DFT results

non-crystalline As$_{2}$Se$_{3}$, reaction As-Se + H2 → As-H + H-Se of one molecule with one As-Se bond, bare glass before the molecule comes, one 2.52 Å As–Se bond chosen for a low-energy product, attacked As bonded to 3 Se, leaving Se bonded to 2 As at 87° to the reacting bond | r2SCAN+rVV10 (remark: a learned potential made the glass) | Bader charge of the attacked As: 0.54 e | Bader charge of the leaving Se: -0.42 e